Calculated properties

Q: What does GGA-PBE give for Al2PAs (P3m1) (+3.6% biaxial strain in the (0001) plane)?
A: The energy relative to the unstrained cell is 28.24 meV/atom and the mean in-plane stress, positive in tension is 5.397 GPa.

Task: estimate the GFN1-xTB (tight binding) result for wurtzite gallium mononitride (P6<sub>3</sub>mc, No. 186) (-1% uniaxial strain along [1-100]).
Answer: energy relative to the unstrained cell 0.588 meV/atom and uniaxial stress, positive in tension -1.465 GPa

Q: What does PET-OMat-S (machine-learned potential) give for hexagonal diamond elemental silicon (-0.5% uniaxial strain along [1-100])?
A: The energy relative to the unstrained cell is 0.247 meV/atom and the uniaxial stress, positive in tension is -0.801 GPa.

Q: What does GGA-PBEsol give for FeMnNiPt (Pmmm, No. 47) (+3% biaxial strain in the (010) plane) (remark: not the ground state; doubtful)?
A: The energy relative to the unstrained cell is 17.20 meV/atom.

Q: What does GGA-PBE give for SnGe2SeTe2 (Imm2) (+3.6% biaxial strain in the (001) plane) (remark: doubtful)?
A: The energy relative to the unstrained cell is 18.99 meV/atom.

Task: estimate the GGA-PBEsol result for ordered ZnSe<sub>0.5</sub>Te<sub>0.5</sub> (P-4m2, No. 115) (+1% biaxial strain in the (100) plane, other dimensions held).
Answer: energy relative to the unstrained cell 1.399 meV/atom and mean in-plane stress, positive in tension 1.300 GPa

Task: estimate the PET-OMat-S (machine-learned potential) result for Nb<sub>2</sub>NiO<sub>8</sub>Sn (C2/m, No. 12) (-0.5% biaxial strain in the (001) plane).
Answer: energy relative to the unstrained cell 0.439 meV/atom and mean in-plane stress, positive in tension -0.967 GPa

Task: estimate the rev-vdW-DF2 result for cubic sodium tetrathioantimonate (-2% uniaxial strain along [111]) (remark: doubtful: the differences between the cells may be largely numerical noise or rounding).
Answer: energy relative to the unstrained cell -0.116 meV/atom and uniaxial stress, positive in tension -0.387 GPa

Task: estimate the PET-OMAD-S+D3(BJ) (machine-learned potential) result for AlAsGa<sub>3</sub>P<sub>3</sub> (Amm2, No. 38) (-1.2% uniaxial strain along [100]).
Answer: energy relative to the unstrained cell 1.084 meV/atom and uniaxial stress, positive in tension -1.423 GPa

Q: What does PET-MAD-S 1.6+D3(BJ) (machine-learned potential) give for monoclinic indium(II) selenide (+3.6% biaxial strain in the (001) plane, other dimensions held) (remark: doubtful: it relaxed to a cell whose proportions differ from the given one's by over 8%)?
A: The energy relative to the unstrained cell is 25.30 meV/atom and the mean in-plane stress, positive in tension is 3.869 GPa.

Task: estimate the PET-OMat-S+D3(BJ) (machine-learned potential) result for ordered Mo<sub>0.5</sub>W<sub>0.5</sub>S<sub>2</sub> (P-6m2, No. 187) (+0.5% biaxial strain in the (0001) plane).
Answer: energy relative to the unstrained cell 0.673 meV/atom and mean in-plane stress, positive in tension 1.266 GPa

Task: estimate the MACE-MPA-0 (machine-learned potential) result for Sn2GeSi (Pm) (-2% uniaxial strain along [001]).
Answer: energy relative to the unstrained cell 2.654 meV/atom and uniaxial stress, positive in tension -1.514 GPa